DFT results

| crystal | space group | system | functional | remark | result |
|---|---|---|---|---|---|
| interstitial H near the interface of Al2O3 on 4H-SiC(0001) | - | 2.5 Å into the 4H-SiC from interface 1, the Si face, (0001), of 4H-SiC against Al2O3, bonded to 1 C + 1 Si at charge +1, bonded to 3 Si at charge -1 | HSE06 | one site in one model; a metastable level; its depth differs with its charge; this method missed its lab check | +1/0 CTL referenced to the 4H-SiC VBM 2.78 eV; ε(+1/0) relative to the conduction band minimum of 4H-SiC, measured downward 0.36 eV; +1/0 trap level above the valence band edge of amorphous Al2O3 4.34 eV; thermodynamic transition level (+1/0), energy below the conduction band minimum of amorphous Al2O3 1.10 eV |
| Si2N2O | Cmc21 | N-on-O antisite defect next to a vacant O site, charge +1, atom: N with 2 Si at 1.61 Å, part of the defect | HSE06 ΔSCF on r2SCAN geometries | such values missed their lab check | N 1s binding energy shift with respect to the pristine bulk -2.18 eV |
| Si segregant at the Σ3 (111)[1-10] STGB in bcc Mo | - | Mo-site substitution at the site of greatest compression, GB area per solute 0.69 nm² | r2SCAN | this method missed its lab check | ΔE_seg (bulk Mo substitutional reference, negative = exothermic segregation) -0.96 eV |
| m-HfO2 | - | N-for-O substitution, on O bonded to 3 Hf at 2.08 Å on average, magnetization 0 μB per cell at charge +1 and 1 μB per cell at charge 0 | r2SCAN | one charge is never the lowest (negative U) | mass-weighted lattice relaxation ΔQ between the +1 and 0 charge states 6.06 amu^½ Å; max. atomic displacement, +1/0 0.84 Å |